Computed values

Formula & Symmetry & Functional & Remark & Result \\
\hline
Zr8TaW & P-1 & PBEsol & - & volumetric mass density 8.693 g/cm³; average nearest-neighbor distance ⟨dNN⟩ 2.836 Å; unit-cell edge length a 5.757 Å; cell length b 5.759 Å; cell length c 6.952 Å; average distance between W and its 8 nearest neighbours 2.834 Å \\
TaW2MoAs4 & Pmm2 & PET-MAD-S 1.6 (machine-learned potential) & - & compression modulus 186 GPa \\
GaAl2P3 & Immm & GFN1-xTB (tight binding) & - & volume 18 Å^3/atom \\
TiAl3-type Pd3In & - & PET-OMAD-S (machine-learned potential) & without LO-TO splitting & highest optical phonon frequency at Γ 202 1/cm \\